Within r2SCAN, AgZnSn (C2/m) is found to have a shortest Zn–Zn distance of 2.63 Å, a shortest Ag–Ag distance of 2.76 Å and a shortest Zn–Sn bond length of 2.85 Å.

Within r2SCAN, MnCu3Zn6 (P21/m) is found to have an average Bader volume of Mn of 12.7 Å³, an average Bader volume of Cu of 13.0 Å³ and an average Bader volume of Zn of 13.2 Å³.

Within r2SCAN+U+rVV10, TlPbFeBr5 (C2/c) is found to have a calculated minimum direct energy gap of 2.79 eV and a calculated band gap including spin-orbit coupling of 2.58 eV.

B4O5F2 (C2/m) was studied in r2SCAN+rVV10 (remark: elastically unstable), where its 44 component of the elastic stiffness tensor in Voigt notation equals -0.8 GPa, its 55 component of the elastic stiffness tensor in Voigt notation equals 17.0 GPa, its 66 component of the elastic stiffness tensor in Voigt notation equals -19.6 GPa, its 15 component of the elastic stiffness tensor in Voigt notation equals -2.2 GPa, its 25 component of the elastic stiffness tensor in Voigt notation equals -0.2 GPa and its 35 component of the elastic stiffness tensor in Voigt notation equals -6.3 GPa.

Li3TiV2O6 (P-1) was studied in r2SCAN, where its Néel temperature T_N equals 187 K, its T_MF equals 973 K, its Θ_CW equals -369 K, its magnon bandwidth equals 298 meV and its spin-wave velocity v_sw (maximum) equals 66 km/s.

Ti6NbZn (P4/mmm) was studied in r2SCAN, where its worst-axis ρ_0λ equals 12.3 ×10⁻¹⁶ Ω m² and its current spin polarization equals 32 %.

Y3Cu4As4O2 (I4/mmm) was studied in r2SCAN, where its number of 4d electrons per yttrium atom in filled states equals 1.6, its band center ε_4d − E_F of occupied Y states equals -3.84 eV, its number of 3d electrons per copper atom in filled states equals 9.7, its band center ε_3d − E_F of occupied Cu states equals -3.37 eV, its number of 4s electrons per arsenic atom in filled states equals 1.6 and its band center ε_4s − E_F of occupied As states equals -11.51 eV.

PbGe3Br8 (R-3m) was studied in r2SCAN+rVV10, where its electron effective mass in the ab plane equals 0.31 m_e and its effective mass of electrons along the crystallographic c axis equals 1.9 m_e.

Nb2Ni9Zn (P4/mmm) was studied in r2SCAN, where its average Bader volume of Nb equals 12.1 Å³, its average Bader volume of Ni equals 11.7 Å³ and its average Bader volume of Zn equals 10.8 Å³.

SrAgZn (C2/m) was studied in r2SCAN, where its hyperbolic bandwidth equals 0.00 eV and its average interband contribution to Im(ε) in the 800–2500 nm range equals 32.

Zr2CoRh (Pmn21) was studied in r2SCAN, where its worst-axis ρ_0λ equals 29.4 ×10⁻¹⁶ Ω m².

Within r2SCAN+rVV10, Sr2NpTe4 (Pbam) is found to have a shortest Np–Te bond length of 3.00 Å and a shortest Sr–Te bond length of 3.28 Å.

RbKIn2Cl8 (I-4) was studied in r2SCAN+rVV10 shifted to the HSE06 gap, where its energy at which direct absorption first reaches 1 per micrometre equals 5.08 eV, its calculated energy difference ΔE (absorption onset minus band gap) equals 0.03 eV, its energy at which direct absorption first reaches 10 per micrometre equals 5.58 eV, its linear absorption coefficient (direct transitions, 589 nm) equals 0.00 per μm and its photovoltaic efficiency limit of a 0.5 μm film from direct optical transitions equals 0.0 %.

Within r2SCAN, Ba3In2TeO9 (Immm) is found to have a formation energy per atom of -2.3 eV/atom.

Sc2Zr (Cmcm) was studied in r2SCAN, where its average Bader volume of Sc equals 16.1 Å³ and its average Bader volume of Zr equals 40.2 Å³.

Ba6Sn2NF (Fm-3m) was studied in r2SCAN+rVV10, where its λ_dip (reflectance) equals 390 nm and its reflectance at the dip equals 33 %.